Simulation summary

A surface Ir atom (bonded to 9 Ir, and to Al of the adsorbate; 1.2 Å below the adsorbate-free surface's top heavy atom) beside reacted AlMeCl2 (split into AlCl2 (on Ir and O) and CH3 (on O)) on Ir(111), with a quarter layer of O in fcc hollows (2×2) (coverage 0.98 per nm²) was studied in PBEsol ΔSCF on r2SCAN+rVV10 geometries (remark: its lab check passed, but had no case like this; other products may be lower), where its binding energy Eb of the iridium 4f7/2 level with respect to the Fermi energy after calibration to one experimental line equals 60.44 eV and its Ir 4f7/2 BE shift from the substrate signal equals -0.37 eV.